DFT results

| crystal | symmetry | case | theory | remark | result | experiment |
|---|---|---|---|---|---|---|
| monoclinic intermetallic VAu | No. 11 | - | r2SCAN+SOC | - | DOS near EF (about ±0.2 eV) 0.727 states/eV per atom; average Fermi velocity 3.317 10⁵ m/s | - |
| cubic intermetallic TiFe4Au | No. 216 | point defect Va_Au⁰, 24 atoms/cell | PBEsol | doubtful | DOS near EF (about ±0.4 eV) 1.051 states/eV per atom; spin polarization near EF -18.34 %; total spin moment ms of the cell 25.61 Bohr magnetons; highest spin magnetic moment among all atomic sites 1.887 Bohr magnetons | - |
| ScNiAl4 | P21/m | - | MACE-MPA-0 (machine-learned potential) | - | enthalpy of formation -0.5 eV per atom | - |
| orthorhombic In5Ga3P6Sb2 | No. 42 | point defect Cu_i⁰, 32 atoms/cell | HSE06 | - | calculated maximum gap around the Fermi energy 0.897 eV; calculated E_LUMO − E_HOMO 0.000 eV | - |
| SrZnGa | Imm2 | (100) surface, 9.2 Å film | r2SCAN+SOC | doubtful: it includes the strain energy of another functional's geometry | surface energy σ 0.9 J/m² | - |
| Ta4WTiC6 | P3m1 | Nb substituting for Ta (site 2 of 4), 1 in 16 | PBEsol | - | DOS near EF (about ±0.4 eV) 0.313 states/eV per atom | - |
| IrRh2CoAl4 | R-3m | (11-20) surface, 10.4 Å film | HSE06 | - | E_vac − EF 4.9 eV | - |
| In2Si2O7 | Fd-3m | Cd substituting for In, 1 in 8 | r²SCAN | - | energy of substitution 2.6 eV | - |
| ε-InSe | - | point defect Sc_Se (site 2 of 2), 1 of 16 replaced | r2SCAN+rVV10 | doubtful: the moment doesn't fit the electron count, so bands are partly filled on this k-mesh | calculated E_LUMO − E_HOMO 0.000 eV | - |
| orthorhombic intermetallic Ni4Al | No. 74 | - | optPBE-vdW | - | net magnetic moment μ 0.1 Bohr magnetons per atom | - |
| orthorhombic LuFeO3(100) surface | - | 8.3 Å thin film | HSE12s | - | calculated E_gap 3.4 eV | bulk LuFeO3 (orthorhombic perovskite, Pnma): optical gap = 2.06 eV (powder, UV-visible absorbance) |
| monoclinic scandium nickel silicide Sc2Ni6Si(100) surface | No. 12 | 8.3 Å thin film | r²SCAN | - | E_vac − EF 4.0 eV | - |